First-principles data

crystal & space group & case & theory & remark & net spin moment [Bohr magnetons per atom] \\
\hline
triclinic LiRuCl6 & P-1 & - & DFT (PBEsol) & - & 0.0 \\
cubic HfFe4Au & F-43m & - & r2SCAN meta-GGA & - & 1.5 \\
trigonal ZrVI6 & P-31m & at 2 GPa & HSE06+D3(BJ) & not the ground state & 0.4 \\
1T-VS2 & - & +2.4% uniaxial strain along [11-20] & r2SCAN+D3(BJ)+SOC & - & 0.3 \\
tetragonal ZnFe7N2 & I4/mmm & - & MS0 & - & 1.8 \\
cubic Zr3FeO & Pm-3m & on the lattice of Zr3TiO & rSCAN & - & 0.5 \\
FeCuN & P4/nmm & - & HSE06 hybrid DFT & - & 1.4 \\
tetragonal Pd4Ni & I4/mmm & +2% uniaxial strain along [110] & PBEsol+SOC & - & 0.4 \\
MnRhPtGa & F-43m & on the lattice of MnRhPtAl & r2SCAN meta-GGA & - & 1.2 \\
YTiPdCu & F-43m & - & HISS & - & 0.5 \\
rhombohedral MnSnO3 & R-3 & on the lattice of MgSnO3 & r2SCAN meta-GGA & - & 1.0 \\
trigonal Co5IrNi3 & P31m & - & DFT (PBEsol) & - & 1.1 \\
tetragonal NbCoGa2 & P4/mmm & on the lattice of VCoGa2 & HISS & - & 0.2 \\
monoclinic MnCoP4 & P2/m & on the lattice of MnRuP4 & DFT (PBEsol) & - & 0.1 \\
tetragonal NbVBr6 & I4/mmm & - & optB86b-vdW+SOC & - & 0.0 \\
orthorhombic Zr2TiPd2In3 & Amm2 & - & HSE03 & - & 0.0 \\